Calculated properties

Task: estimate the DFT-PBEsol result for cubic Ta-Cr-Mn compound TaCr2Mn in No. 216.
Answer: elastic stiffness constant C44 82.40 GPa, polycrystalline Poisson's ratio ν (Hill average) 0.314, isotropic aggregate VP 6.021 km/s, transverse elastic wave velocity in the polycrystal 3.137 km/s and Debye temperature from elastic wave velocities 449.9 K

Task: estimate the SevenNet-0 (machine-learned potential) result for hexagonal Zr-Au-Zn compound ZrAuZn4 in No. 191.
Answer: elastic stiffness constant C44 14.10 GPa, polycrystalline Poisson's ratio ν (Hill average) 0.395, isotropic aggregate VP 4.004 km/s, transverse elastic wave velocity in the polycrystal 1.671 km/s and Debye temperature from elastic wave velocities 221.1 K

Q: What does DFT-PBEsol give for Rb2AuCuTe2 in P-6m2?
A: The elastic stiffness constant C44 is 12.29 GPa, the polycrystalline Poisson's ratio ν (Hill average) is 0.287, the isotropic aggregate VP is 2.964 km/s, the transverse elastic wave velocity in the polycrystal is 1.619 km/s and the Debye temperature from elastic wave velocities is 169.7 K.

Q: What does MACE-MPA-0 (machine-learned potential) give for trigonal TaNbTi2C2 (tantalum niobium titanium carbide) in No. 156?
A: The elastic stiffness constant C44 is 35.60 GPa, the polycrystalline Poisson's ratio ν (Hill average) is 0.342, the isotropic aggregate VP is 5.981 km/s, the transverse elastic wave velocity in the polycrystal is 2.934 km/s and the Debye temperature from elastic wave velocities is 411.8 K.